First-principles data

compound, system, theory, hole mass (harmonic mean over directions) [m_e]
naphthalene (C10H8), at 1.5 GPa, r2SCAN+D3(BJ), 1.877